DFT results

hydroxylated α-cristobalite SiO₂(101) (single silanols, 4.9 OH/nm²), band of the symmetric Si-C stretch of CH3 bonded to Si (mixed with the symmetric Si-O stretch of O bonded to two Si; one mode per cell) at the reacting site before the step O-SiMe3* + MoO2Cl2 → O-MoO2Cl* + SiMe3Cl (earlier: SiMe3(NMe2) binds at O-H and loses NMe2 as HNMe2), in-plane cell area of 1.6 nm² by PBEsol → d_avg of the bonds involved in the stretching mode 1.864 Å
elementary step MoOBr₂* → MoOBr* + Br* on the Si termination of Mo₃Si(110) at 11.8 nm⁻² O precoverage, in-plane cell area 1.35 nm² by RPBE//rev-vdW-DF2 (remark: the surface itself rearranges; the layer rearranges into a higher form than its reference, and a lower one may exist; the layer has a lower arrangement that the search missed; the saddle has no imaginary mode on a rigid slab) → energy barrier for the surface reaction from the adsorbed initial state 0.08 eV